First-principles data

[r2SCAN] monoclinic Ni2B (space group C2/m), no spin: formation energy per atom = -0.3 eV atom⁻¹; vs observed: Ni2B (tetragonal, I4/mcm): formation enthalpy -63.8 kJ/mol (298 K)
[r2SCAN] orthorhombic Ca3Cr2O5 (space group Immm): formation energy per atom = -2.7 eV atom⁻¹
[r2SCAN] hexagonal Zr3Ni2AuAl3 (space group P-62m): formation energy per atom = -0.6 eV atom⁻¹
[r2SCAN] tetragonal Nb4C2N (space group I4/mmm): formation energy per atom = -0.8 eV atom⁻¹
[r2SCAN] cubic Cs2TlAlH6 (space group Fm-3m): formation energy per atom = -0.2 eV atom⁻¹
[r2SCAN] orthorhombic NaCaMn2O5 (space group Pmc2_1): formation energy per atom = -2.3 eV atom⁻¹
[r²SCAN+U] monoclinic KMn3O6 (space group P2_1/c): formation energy per atom = -2.0 eV atom⁻¹
[PBE] CaMgP2S6 (space group P312): formation energy per atom = -0.9 eV atom⁻¹